Computed values

Formula; Symmetry; Case; Theory; Result
ordered Hf0.25Zr0.75N; C2/m; uniaxial strain ε = +2.4% along [100]; r2SCAN; average DOS within approximately ±0.4 eV of the Fermi level 0.310 states/eV per atom
Nb5MoN6; P-6m2; biaxial ε∥ = -2%, (0001) plane; LDA; theoretical E_gap 0.0 eV
K2TaNbO6; Pm; -3% biaxial strain in the (001) plane; HSE06@PBE; theoretical lowest direct bandgap 4.470 eV
NbWMo2S8; Imm2; biaxial ε∥ = +3%, (010) plane; PBE+D3(BJ); "maximum first-shell Nb–neighbour separation r_max 2.477 Å; strain component in the direction normal to (010) -0.759 %"